Simulation summary

At the r²SCAN level, Mg2Sn2S3Se in R-3m shows a crystallographic density D_x of 4.397 g/cm3, an avg. NN distance r_NN of 2.759 Å, a lattice parameter a of 3.910 Å, a cell parameter along the c axis of 39.45 Å and an average Mg-site bond length (6 nearest neighbors) of 2.673 Å.
At the HSE06+D3 level, C2H6N4S2 in P21/c shows a crystallographic density D_x of 1.666 g/cm3, an avg. NN distance r_NN of 1.157 Å, a lattice parameter a of 6.173 Å, a length of lattice vector b of 4.551 Å, a cell parameter along the c axis of 11.96 Å and a lattice parameter β (conventional cell) of 117.0 °.
According to HSE06, Ba₄SbTe₂I in F222 has a crystallographic density D_x of 4.944 g/cm3 and an avg. NN distance r_NN of 3.454 Å.
According to r2SCAN+D3(BJ), VS₃ in Cmcm (remark: not the ground state; doubtful: a missing or small moment may come from starting with too little spin, or none) has a crystallographic density D_x of 3.560 g/cm3, a lattice parameter a of 4.833 Å, a length of lattice vector b of 17.64 Å, a cell parameter along the c axis of 3.220 Å and an average V-site bond length (8 nearest neighbors) of 2.449 Å.
At the PBEsol level, Co2Sb3 in R-3c shows a crystallographic density D_x of 8.598 g/cm3, an avg. NN distance r_NN of 2.489 Å, a lattice parameter a of 6.425 Å, a cell parameter along the c axis of 15.66 Å and an average Co-site bond length (6 nearest neighbors) of 2.518 Å.
At the PBEsol level, BaLiPt in P4/nmm shows a crystallographic density D_x of 8.008 g/cm3, an avg. NN distance r_NN of 2.877 Å, a cell parameter along the c axis of 7.478 Å and an average Li-site bond length (4 nearest neighbors) of 2.728 Å.
According to HSE06, ordered Sn₀.₂₅Ge₀.₁₂₅Si₀.₆₂₅ in P1 has a crystallographic density D_x of 3.930 g/cm3, an avg. NN distance r_NN of 2.434 Å, a lattice parameter a of 8.131 Å, a length of lattice vector b of 8.131 Å and a cell parameter along the c axis of 8.133 Å.
At the r²SCAN level, Bi₃Sb₂Se in Immm shows a crystallographic density D_x of 8.500 g/cm3, an avg. NN distance r_NN of 3.121 Å, a lattice parameter a of 4.505 Å, a length of lattice vector b of 6.295 Å, a cell parameter along the c axis of 13.08 Å and an average Bi-site bond length (6 nearest neighbors) of 3.139 Å.
At the r²SCAN level, ordered Sc₃Mg₀.₅Zn₀.₅O in Fm3̄m (-0.8% (110) biaxial strain) shows a crystallographic density D_x of 3.829 g/cm3, an avg. NN distance r_NN of 2.375 Å, a shortest Zn–neighbor distance in the first coordination shell of 3.095 Å, a longest Zn–neighbour distance in the first coordination sphere of 3.132 Å and an ε_⊥ (normal to the (110) plane) of 0.374 %.
According to r²SCAN, Pb6Mg2TeSSe6 in I4mm has a crystallographic density D_x of 7.131 g/cm3, an avg. NN distance r_NN of 2.864 Å, a lattice parameter a of 6.109 Å, a cell parameter along the c axis of 24.03 Å and an average Mg-site bond length (6 nearest neighbors) of 2.951 Å.
According to HSE06+D3, C₃H₉ClSn in P2₁/m has a crystallographic density D_x of 1.951 g/cm3, an avg. NN distance r_NN of 1.257 Å, a lattice parameter a of 6.245 Å, a length of lattice vector b of 7.870 Å, a cell parameter along the c axis of 6.902 Å and a lattice parameter β (conventional cell) of 90.57 °.
At the r²SCAN level, Sn5Se4 in I4/m shows a crystallographic density D_x of 5.544 g/cm3, an avg. NN distance r_NN of 2.774 Å, a lattice parameter a of 11.47 Å, a cell parameter along the c axis of 4.138 Å and an average distance from the Sn site to the atoms in its nearest-neighbour shell of 3.334 Å.
At the r²SCAN level, AgSbS2 in I41/amd shows a crystallographic density D_x of 5.769 g/cm3, an avg. NN distance r_NN of 2.733 Å, a lattice parameter a of 5.464 Å, a cell parameter along the c axis of 11.33 Å and a minimum distance from Ag to any other atom of 2.734 Å. As measured, AgSbS2 (miargyrite, C2/c) has a density of 5.25 g/cm³.
At the r²SCAN level, lead zirconate (PbZrO₃) in P2₁/m shows a crystallographic density D_x of 8.218 g/cm3, an avg. NN distance r_NN of 2.127 Å, a lattice parameter a of 5.632 Å, a length of lattice vector b of 3.486 Å, a cell parameter along the c axis of 7.174 Å and a lattice parameter β (conventional cell) of 96.30 °. Measurements on PbZrO3 (Pbam) find a density of 8.3 g/cm³.
At the r2SCAN+D3(BJ) level, ordered AlGeTe₀.₇₅S₀.₂₅ in Pm shows a crystallographic density D_x of 4.219 g/cm3, an avg. NN distance r_NN of 2.472 Å, a lattice parameter a of 6.873 Å, a length of lattice vector b of 3.982 Å, a cell parameter along the c axis of 11.91 Å and a lattice parameter β (conventional cell) of 100.9 °.
According to PBEsol, NiAl2S4 in C2/m (remark: not the ground state; doubtful) has a crystallographic density D_x of 3.619 g/cm3, an avg. NN distance r_NN of 2.324 Å, a lattice parameter a of 12.20 Å, a length of lattice vector b of 3.493 Å, a cell parameter along the c axis of 5.875 Å and a lattice parameter β (conventional cell) of 117.9 °.